Calculated properties

regular Si–O bond near the a-SiO2/a-InGaZnO4 interface (model 2), 2.1 Å into the amorphous SiO2 from interface 1, total charge 0, reaction: Si-O + H2 → Si-H + H-O | r2SCAN (remark: one path at one site in one model; may include a change elsewhere in the stack; the reactants have a lower arrangement; not checked against measurements) | energy of the initial state with respect to the neutral site plus free H2: 0.15 eV